First-principles data

With r2SCAN, we obtain for the boron-lithium pair (B(Si)–Li(i)) in diamond cubic silicon (Fd-3m) (charge 0, C3v symmetry, atom: the defect's Li, with 1 B and 9 Si as neighbours) an on-site force constant (stiffest axis, with all other atoms held) of 4.76 eV/Å², an on-site force constant (middle axis, with all other atoms held) of 4.71 eV/Å² and an on-site force constant (softest axis, with all other atoms held) of 4.51 eV/Å².
With r2SCAN, we obtain for the carbon-tin pair (C(O)–Sn(Si)) in quartz (silicon dioxide) (P3221) (charge -1, C1 symmetry, atom: the defect's C, with 1 Si and 1 Sn as neighbours) an on-site force constant (stiffest axis, with all other atoms held) of 32.5 eV/Å², an on-site force constant (middle axis, with all other atoms held) of 13.3 eV/Å² and an on-site force constant (softest axis, with all other atoms held) of 3.26 eV/Å².